r²SCAN run on Cu at the Σ19 (331)[1-10] symmetric tilt grain boundary in fcc Al, substituting for Al 3.9 Å from the boundary plane, one solute atom per 0.87 nm² (remark: this method missed its lab check) finished: impurity segregation energy with respect to the substitutional position in bulk Al (negative = attractive) = 0.03 eV